1. Sb2Se2Te (space group R-3m, rhombohedral), vanadium-for-antimony substitution, 1-in-14 replacement: PBEsol+SOC net spin magnetic moment per cell 1.999 μ_B, largest atomic spin magnetic moment 2.012 μ_B, largest magnitude of the atomic orbital moment μL 0.072 μ_B
2. NaNpCO5 (space group Pmn2_1, orthorhombic), neutral oxygen vacancy (site 1 of 4), 32-atom supercell: SOGGA11 net spin magnetic moment per cell 8 μ_B, largest atomic spin magnetic moment 2.110 μ_B
3. Ba2ZrTiO6 (space group Fm-3m, cubic), antimony-for-titanium substitution, 1-in-4 replacement: DFT (PBEsol) (remark: doubtful) net spin magnetic moment per cell 0.330 μ_B, largest atomic spin magnetic moment 0.063 μ_B
4. ordered Sc0.5In0.5N (space group C2/c, monoclinic), silicon-for-nitrogen substitution (next to 3 In and 3 Sc), 1-in-16 replacement: DFT (PBEsol) (remark: doubtful) net spin magnetic moment per cell 0.238 μ_B, largest atomic spin magnetic moment 0.057 μ_B
5. K3CuC4N4 (space group R3c, rhombohedral), neutral interstitial lithium atom, 24-atom supercell: DFT (r2SCAN) net spin magnetic moment per cell 1 μ_B, largest atomic spin magnetic moment 0.048 μ_B
6. tungstenite (WS2) (space group P6_3/mmc, hexagonal), ruthenium-for-tungsten substitution, 1-in-8 replacement: r2SCAN+D3(BJ) net spin magnetic moment per cell 2.002 μ_B, largest atomic spin magnetic moment 0.842 μ_B
7. GaS (space group R-3m, rhombohedral), titanium-for-gallium substitution, 7.14% Ti doping: rVV10 net spin magnetic moment per cell 1 μ_B, largest atomic spin magnetic moment 0.711 μ_B
8. Rb3KAg2Sb2 (space group Pm, monoclinic), tellurium-for-antimony substitution (site 2 of 2), 1-in-8 replacement: HISS (remark: doubtful) net spin magnetic moment per cell 1 μ_B
9. Bi2Ge3O9 (space group P63/m), Sr substituting for Bi, 1 in 4: DFT (r2SCAN) net spin magnetic moment per cell 0.999 μ_B, largest atomic spin magnetic moment 0.177 μ_B
10. Cs2TeI4 (space group I4/mmm, tetragonal), bismuth-for-tellurium substitution, 1-in-4 replacement: DFT (r2SCAN) net spin magnetic moment per cell 1 μ_B, largest atomic spin magnetic moment 0.508 μ_B
11. B-Ta2O5 (space group C2/c, monoclinic), molybdenum-for-tantalum substitution, 25% Mo doping: DFT-LDA net spin magnetic moment per cell 1 μ_B, largest atomic spin magnetic moment 0.656 μ_B
12. K2PdF4 (space group P4/mmm, tetragonal), oxygen-for-fluorine substitution, 1-in-16 replacement: DFT (PBEsol) net spin magnetic moment per cell 1 μ_B, largest atomic spin magnetic moment 0.482 μ_B
13. LiLa2FeO6 (space group R-3), Cd substituting for Li, 1 in 4: r2SCAN+rVV10 (remark: not the ground state) net spin magnetic moment per cell 11 μ_B, largest atomic spin magnetic moment 2.321 μ_B
14. HPbOI, P substituting for O in a sheet, 25% P: r2SCAN+rVV10 (remark: doubtful) net spin magnetic moment per cell 0.167 μ_B, largest atomic spin magnetic moment 0.034 μ_B
15. MgVO3 (space group Cmcm, orthorhombic), calcium-for-magnesium substitution, 1-in-6 replacement: DFT (r2SCAN) net spin magnetic moment per cell 6 μ_B, largest atomic spin magnetic moment 0.805 μ_B
16. IrRhCoAl3 (space group Pmm2), neutral Ir vacancy (next to 8 Al, 2 Co and 4 Ir), 48-atom cell: DFT (r2SCAN) (remark: doubtful) net spin magnetic moment per cell 2.697 μ_B
17. Ni3Sn-type Ni3In, silicon-for-nickel substitution, 1-in-18 replacement: DFT (r2SCAN) (remark: doubtful) net spin magnetic moment per cell 0.000 μ_B
18. Ba2LaNbO6 (space group C2/m), Nd substituting for La, 1 in 4: DFT (PBEsol) net spin magnetic moment per cell 3 μ_B, largest atomic spin magnetic moment 2.841 μ_B
19. rock-salt ZnO, neutral zinc vacancy, 32-atom supercell: WC net spin magnetic moment per cell 1.985 μ_B, largest atomic spin magnetic moment 0.135 μ_B
20. chalcopyrite MgSiAs2 (space group I-42d), Pd substituting for Si, 1 in 16: WC (remark: doubtful: the moment doesn't fit the electron count, so bands are partly filled on this k-mesh) net spin magnetic moment per cell 1.592 μ_B, largest atomic spin magnetic moment 0.385 μ_B
21. InWO4F (space group C2/m), neutral W vacancy, 42-atom cell: DFT (r2SCAN) net spin magnetic moment per cell 6 μ_B
22. Rb2PtTe2 (space group C2/m, monoclinic), bismuth-for-platinum substitution, 1-in-7 replacement: r2SCAN+rVV10 net spin magnetic moment per cell 1 μ_B, largest atomic spin magnetic moment 0.321 μ_B
23. WPt9Cu2 (space group P4/mmm, tetragonal), iron-for-copper substitution, 1-in-8 replacement: DFT (r2SCAN) (remark: doubtful) net spin magnetic moment per cell 5.202 μ_B
24. Ga5AlP2As4 (space group P3m1, trigonal), germanium-for-phosphorus substitution (site 2 of 2), 1-in-8 replacement: HLE16 (remark: doubtful: the moment doesn't fit the electron count, so bands are partly filled on this k-mesh) net spin magnetic moment per cell 0.559 μ_B, largest atomic spin magnetic moment 0.149 μ_B
25. ilmenite-type ZnSiO3 (space group R-3), Ta substituting for Zn, 1 in 8: DFT (r2SCAN) net spin magnetic moment per cell 3 μ_B
26. KF (space group Pm-3m, cubic), sulfur-for-fluorine substitution, 1-in-16 replacement: DFT-LDA net spin magnetic moment per cell 1 μ_B, largest atomic spin magnetic moment 0.798 μ_B
27. Rb2Ti6O13 (space group C2/m, monoclinic), neutral titanium vacancy (site 2 of 3), 42-atom supercell: DFT-LDA net spin magnetic moment per cell 4 μ_B, largest atomic spin magnetic moment 1.441 μ_B
28. ordered Sn0.5Ge0.5N (space group Ima2, orthorhombic), aluminum-for-tin substitution, 1-in-8 replacement: hybrid DFT (HSE06) (remark: doubtful) net spin magnetic moment per cell 0.500 μ_B, largest atomic spin magnetic moment 0.087 μ_B
29. Ga3Al4N7 (space group Cm, monoclinic), iron-for-gallium substitution (site 3 of 3), 1-in-6 replacement: DFT-LDA net spin magnetic moment per cell 5 μ_B, largest atomic spin magnetic moment 3.869 μ_B
30. Ga2Al5N7 (space group C2/m), C substituting for N (next to 4 Al and 2 Ga), 1 in 21: r2SCAN+D3(BJ)-ATM (remark: doubtful: the cell isn't fully relaxed) net spin magnetic moment per cell 1 μ_B, largest atomic spin magnetic moment 0.347 μ_B
31. HfWTi2O8 (space group C222, orthorhombic), neutral titanium vacancy, 36-atom supercell: HISS net spin magnetic moment per cell 2 μ_B, largest atomic spin magnetic moment 0.712 μ_B
32. Pd6NiCu (space group P4/mmm, tetragonal), neutral nickel antisite on the palladium site (next to 2 Cu, 2 Ni and 8 Pd), 32-atom supercell: DFT (PBEsol) (remark: doubtful) net spin magnetic moment per cell 6.807 μ_B